We ran r²SCAN+rVV10 on InBrF (C2/m) and found that its hole mass (at 2° from [101]) is 0.53 m_e, its hole mass (at 7° from [10−1]) is 3.2 m_e and its hole mass (along b) is 5.6 m_e.